Computed values

LDA predicts that a sheet of SnZnTe2 (R3m) (1 layer) (remark: doubtful: it includes the strain energy of another functional's geometry) has a formation enthalpy of -0.02 eV atom⁻¹. PBE+D3(BJ) predicts that monoclinic AsPS3 (P21/c, No. 14) has a formation enthalpy of -0.23 eV atom⁻¹. PBE gives orthorhombic MgHfB4 (Immm, No. 71) a formation enthalpy of -0.51 eV atom⁻¹. PBE predicts that a sheet of orthorhombic SnGeSSe (Pmc21, No. 26) (1 layer) (remark: doubtful: it includes the strain energy of another functional's geometry) has a formation enthalpy of -0.28 eV atom⁻¹. r²SCAN predicts that cubic WTa3C4 (Pm-3m, No. 221) has a formation enthalpy of -0.48 eV atom⁻¹. MACE-MPA-0 (machine-learned potential) gives monoclinic Sn2Zn3MgO8 (Pm, No. 6) a formation enthalpy of -1.82 eV atom⁻¹. PBE+D3 gives rhombohedral perovskite GaLaO3 a formation enthalpy of -2.69 eV atom⁻¹. r²SCAN gives rhombohedral TiMgSnTe4 (R3m, No. 160) (remark: doubtful: it includes the strain energy of another functional's geometry) a formation enthalpy of -0.56 eV atom⁻¹. SCAN gives SnSiGe4C6 (Cm) (remark: doubtful: it includes the strain energy of another functional's geometry) a formation enthalpy of 0.40 eV atom⁻¹. PBE predicts that monoclinic Ga4In2PSbAs4 (Pm, No. 6) has a formation enthalpy of -0.26 eV atom⁻¹. LDA predicts that SrAgAs (P63/mmc) has a formation enthalpy of -0.83 eV atom⁻¹. PET-OMAD-S (machine-learned potential) gives Cd2Zn2TeSe3 (R3m) a formation enthalpy of -0.54 eV atom⁻¹.